Task: estimate the GGA-PBEsol result for the (100) surface plane of zirconium titanium niobium nitride Zr₂Ti₂NbN₅ (C2/m) (film 4.5 angstroms in thickness).
Answer: surface energy 2.87 J/m²

Q: What does LDA give for the (11-20) surface plane of L11 NiCu (film 6.2 angstroms in thickness) (remark: doubtful: it includes the strain energy of another functional's geometry)?
A: The surface energy is 2.58 J/m².

Task: estimate the GGA-PBE result for the (11-20) surface plane of wurtzite ZnS (film 7.6 angstroms in thickness) (remark: doubtful: it includes the strain energy of another functional's geometry).
Answer: surface energy 0.46 J/m²

Q: What does MACE-MPA-0 (machine-learned potential) give for the (11-20) surface plane of delafossite PdCoO₂ (film 5.7 angstroms in thickness)?
A: The surface energy is 0.87 J/m².

Q: What does LDA give for the (110) surface plane of Co-Ni-Al compound CoNiAl₂ (P4/mmm) (film 4.0 angstroms in thickness) (remark: doubtful: it includes the strain energy of another functional's geometry)?
A: The surface energy is 2.36 J/m².

Task: estimate the SevenNet-0 (machine-learned potential) result for the (11-20) surface plane of millerite-type NiSe (film 19.7 angstroms in thickness).
Answer: surface energy 0.27 J/m²

Q: What does GGA-PBE give for the (100) surface plane of tantalum tungsten oxide TaWO₄ (Cmmm) (film 3.5 angstroms in thickness) (remark: doubtful: it includes the strain energy of another functional's geometry)?
A: The surface energy is 1.25 J/m².

Task: estimate the GGA-PBEsol result for the (010) surface plane of Ti-Co-Cu compound Ti₂CoCu (P2₁/m) (film 7.5 angstroms in thickness) (remark: doubtful: it includes the strain energy of another functional's geometry).
Answer: surface energy 2.52 J/m²

Task: estimate the SevenNet-l3i5 (machine-learned potential) result for the (11-20) surface of LiCrPBr (P3m1) (7.0 Å film).
Answer: surface energy 0.55 J/m²

Task: estimate the GGA-PBEsol result for the (100) surface of HfTiO4 (Pmn21) (7.8 Å film) (remark: doubtful: it includes the strain energy of another functional's geometry).
Answer: surface energy 0.54 J/m²

Task: estimate the LDA result for the (001) surface of NbAl12 (Im-3) (3.8 Å film) (remark: doubtful: it includes the strain energy of another functional's geometry).
Answer: surface energy 1.41 J/m²

Task: estimate the vdW-DF-C09 result for the (100) surface of Pt2GeSi (Pmma) (4.9 Å film) (remark: doubtful: it includes the strain energy of another functional's geometry).
Answer: surface energy 1.12 J/m²